DFT results

Cs(110) grown on MgAu(110)
functional: r²SCAN+rVV10
separation work: 0.725 J/m^2
shortest film–substrate distance: 3.40 Å
contact potential difference: -2.04 eV

BaNb7O9(001) grown on Mo2N(001), lattice match 2
functional: r²SCAN+rVV10
separation work: 1.57 J/m^2
shortest film–substrate distance: 2.28 Å
contact potential difference: -0.576 eV